First-principles data

We ran DFT (r2SCAN) on a (110) film of Co3Pt2Al (about 8 Å thick ({110} on the underlying tetragonal axes), with Mn for the outermost Al) and found that its work function is 4.77 eV.
When the (100) GaNi₈Pt₂ surface [C2/m] (d_slab = 12.3 Å) is calculated with DFT (PBEsol), the work function is 5.03 eV.